First-principles data

1. AuBSe2 (#156), (0001) plane strained biaxially by -4.5%, remaining dimensions unchanged: WC (remark: doubtful) mean magnitude of the group velocity on the Fermi surface 10.49 10⁵ m/s
2. B2 TiRh (Pm-3m): optB88-vdW (remark: doubtful) mean magnitude of the group velocity on the Fermi surface 2.954 10⁵ m/s
3. TiRuNiGa (P4mm): LAK (remark: doubtful) mean magnitude of the group velocity on the Fermi surface 4.209 10⁵ m/s
4. Rh (P63/mmc): PBE+SOC (remark: doubtful) mean magnitude of the group velocity on the Fermi surface 4.125 10⁵ m/s
5. TaNbRu2 (#123), +1.5% (100) biaxial strain: PBE (remark: doubtful) mean magnitude of the group velocity on the Fermi surface 3.884 10⁵ m/s
6. rock-salt ZrN (Fm-3m): revPBE (remark: doubtful) mean magnitude of the group velocity on the Fermi surface 9.966 10⁵ m/s
7. InBi (#194): revPBE mean magnitude of the group velocity on the Fermi surface 7.656 10⁵ m/s, ΔE (vs. P4/nmm phase) 89.99 meV per atom
8. TaN (#186): PBEsol (remark: doubtful) mean magnitude of the group velocity on the Fermi surface 3.096 10⁵ m/s
9. ZrTiN2 (P-6m2): r²SCAN+rVV10 (remark: doubtful) mean magnitude of the group velocity on the Fermi surface 4.351 10⁵ m/s
10. MnCoPdNi (#47): PBE mean magnitude of the group velocity on the Fermi surface 2.765 10⁵ m/s, DOS spin polarization near EF -37.54 %, largest local magnetic moment (spin contribution) 3.405 Bohr magnetons
11. Ag2InSn (#65), (010) plane strained biaxially by +2%, remaining dimensions unchanged: r²SCAN mean magnitude of the group velocity on the Fermi surface 11.64 10⁵ m/s, energy relative to the unstrained structure 7.390 meV per atom, average of the two in-plane principal stresses (tension taken as positive) 2.737 GPa
12. CoSe (#194), under uniaxial strain of +1.5% in the [0001] direction, other dimensions fixed: PBE+rVV10L (remark: doubtful) mean magnitude of the group velocity on the Fermi surface 3.094 10⁵ m/s